DFT results

According to ωB97M-V//r2SCAN+rVV10, the ligand transfer F* + AlCl3 → Cl* + AlFCl2, which hands Cl to a top Si atom (originally bonded to 3 O and 1 F) on a-SiO2 with 4.1 F/nm² (1.45 nm² cell) (remark: not checked against measurements; one patch of a glass that a learned potential made; the surface is metastable, as it has a lower form) has an adsorption energy of the unreacted molecule (negative = exothermic) of -0.90 eV, an energy change of reaction, separated reactants to products after desorption of 0.32 eV, a reaction energy before product desorption, relative to the separated reactants of -0.65 eV and an energy of the desorbed gaseous product relative to its adsorbed state of 0.97 eV.